Computed values

(100)-oriented CuNiCr4Se8 surface (F-43m), Cr2Se4-terminated, with Ni beneath by DFT (r2SCAN) => work function 5.54 eV
(111)-oriented Sr3Ir2C surface (C2/c), Sr-terminated, with Sr and Sr beneath by DFT (r2SCAN) => work function 2.29 eV
Ca5As3 (P63/mcm), (0001) surface, ending in 2 Ca over Ca3As3 by r2SCAN+rVV10 => work function 2.95 eV
(20-1)-oriented Sc3Zr2Co2 surface (C2/m), Zr-terminated, with Sc beneath by DFT (r2SCAN) => work function 3.12 eV
(11-21)-oriented ScCo3Si2 surface (P6/mmm), ScCo2Si2-terminated, with Co beneath by DFT (r2SCAN) => work function 4.63 eV
(001)-oriented Sc3Co2Si4 surface (C2/m), Sc-terminated, with Co beneath by DFT (r2SCAN) => work function 3.28 eV
TbPdIn (P-62m), (11-20) surface, ending in 2 In over 3 Pd by DFT (r2SCAN) => work function 3.95 eV
(212)-oriented Ba13Bi11O36 surface (P-1), O-terminated, with Ba12O10 beneath by DFT (r2SCAN) => work function 2.62 eV
(01-11)-oriented Co2Ga2Sn surface (P-3m1), Ga-terminated, with Co beneath by DFT (r2SCAN) => work function 4.30 eV
Ag2CrTe4 (Imma), (011) surface, ending in half a plane of Ag over Ag and 2 Te by r2SCAN+rVV10 => work function 5.01 eV
Nb2O3 (R-3), (21-34) surface, ending in Nb2O3 over Nb2O3 by DFT (r2SCAN) => work function 3.32 eV
TaNbGaC (P63mc), (0001) surface, ending in Ga over Nb by DFT (r2SCAN) => work function 4.33 eV
(0001)-oriented LaCo3Ga2 surface (P6/mmm), La2Ga6-terminated, with LaCo9 beneath by DFT (r2SCAN) => work function 3.97 eV
Nb2RuPtSn2 (I-42d), (101) surface, ending in Pt over NbSn and Ru by DFT (r2SCAN) => work function 4.36 eV
(10-11)-oriented SrIn3 surface (P63/mmc), terminated by 2 In, with Sr beneath by DFT (r2SCAN) => work function 3.70 eV
(100)-oriented Ta4Fe4Si7 surface (I4/mmm), terminated by 3 Si, with Ta beneath by DFT (r2SCAN) => work function 4.94 eV
(110)-oriented Pd4Sb surface (I4/m), Pd-terminated, with Pd and Pd beneath by DFT (r2SCAN) => work function 4.76 eV
D022 TaAl3 (I4/mmm), (001) surface, ending in 2 Al over TaAl by DFT (r2SCAN) => work function 4.26 eV [experiment: TaAl3 (phase not stated): work function 3 eV (1500 K, approximate)]
LaSbTe (P4/nmm), (100) surface, ending in half a plane of LaSbTe over LaSbTe by r2SCAN+rVV10 => work function 4.06 eV
(110)-oriented Heusler Rh2MnAl surface, Rh2MnAl-terminated, with Rh2MnAl beneath by DFT (r2SCAN) => work function 4.62 eV
(100)-oriented VGa surface (P4/mmm), Ga-terminated, with V beneath by DFT (r2SCAN) => work function 4.22 eV
(10-11)-oriented Y9In3N2 surface (P-3m1), Y3In3-terminated, with Y6N2 beneath by DFT (r2SCAN) => work function 3.05 eV
FeRuO4 (P21/c), (11-1) surface, ending in O over FeRuO2 by DFT (r2SCAN) => work function 6.42 eV
Y2Ni2Sn (Immm), (101) surface, ending in Sn over Y by DFT (r2SCAN) => work function 4.27 eV